Formula  Symmetry  Functional  Modulus of rigidity [GPa]  Modulus of elasticity [GPa]
monoclinic NaSbSeS  Cc, no. 9  r2SCAN+rVV10  12  30.2
trigonal LiSiC  P3̄m1, no. 164  r2SCAN  50  119
monoclinic K₂TlZn₆Sc₃O₁₂  C2/m, no. 12  r2SCAN  56  146
monoclinic TiV₆O₁₇  C2/m, no. 12  r2SCAN+D4  25  61
cubic AcAs  Fm3̄m, no. 225  r2SCAN+rVV10  42  104
hexagonal ZrBr₂ (zirconium dibromide)  P6₃/mmc, no. 194  r2SCAN  16  40
orthorhombic Cs₂NaInSb₂  Ibam, no. 72  r2SCAN+rVV10  9  22
tetragonal Hg₂CdZnSe₄  I4̄2m, no. 121  r2SCAN+rVV10  16  44
Hf(CN2)2  Pbcn  r2SCAN  20  54
C15 KBi₂  -  r2SCAN  8  23
BaMn3O4  Pmmm  r2SCAN+U  59  152
tetragonal LiNb₈O₁₀  I4₁/amd, no. 141  r2SCAN  68  181
cubic KCuSe₄  P2₁3, no. 198  r2SCAN  4  11
cubic CsBiO₃  Pm3̄m, no. 221  r2SCAN  70  169
monoclinic Co₂MnGa₂O₈  C2/m, no. 12  r2SCAN+U  88  220
triclinic Mn₁₇Fe₁₃O₄₀  P1̄, no. 2  r2SCAN+U  58  157
Li2Pd2H5  P4/mmm  PBEsol  44  113
tetragonal Tl₃InTe₄  I4̄2m, no. 121  r2SCAN+rVV10  15  38
tetragonal La₂Y  I4/mmm, no. 139  PBEsol  16  41
trigonal In₄C₆Te₅  P3m1, no. 156  r2SCAN+rVV10  22  58
KV3Si2O9  P63/mmc  r2SCAN+U  64  162
monoclinic NaAsSeS  Cc, no. 9  r2SCAN+rVV10  11  27
monoclinic Ga₂Si₂O₇  C2/c, no. 15  r2SCAN  72  182
hexagonal Na₃TaNb₂O₆  P6̄m2, no. 187  r2SCAN  111  272